With r2SCAN+rVV10, we obtain for MoCl5 adsorbed on a full inhibitor layer of CF3COOH (bound by CF3COOH → C2OF3* + O* + ½ H2; 3.9 per nm²), less one molecule per cell, on bare molybdenum(110) (surface cell area 1.54 nm²) (remark: the inhibitors move aside, over an unknown barrier) a shortest distance from the molecule's Cl to the surface's Mo of 2.46 Å, a height of the precursor's Mo above the undisturbed layer's top heavy atom of -1.2 Å and a net Bader charge of the adsorbed molecule of -1.06 e.